First-principles data

Task: estimate the rev-vdW-DF2 result for cyclo[CH2CH2CH2CH2CH2] adsorbed on Ru(10-11).
Answer: ΔE_ZPE,ads -0.06 eV, net adsorbate charge (Bader partitioning of the electron density) 0.01 e, change in work function due to adsorption of one adsorbate per 0.93 nm² -0.75 eV and upper end of the adsorbate's harmonic vibrational spectrum 2999 cm⁻¹

Task: estimate the PBEsol result for wurtzite GaN with Sc on 8.33% of the cation sites ((0001) film at +2% biaxial strain, one quasi-random Ga44Sc4N48 cell, uniform polarization reversal through the layered hexagonal structure) (remark: the same calculation in r2SCAN+rVV10 missed its lab check; real films switch at far lower fields).
Answer: intrinsic coercive field from max. dE/dP along the path, forward switching 31.5 MV/cm and Ec (intrinsic, max. path slope, backward) 31.5 MV/cm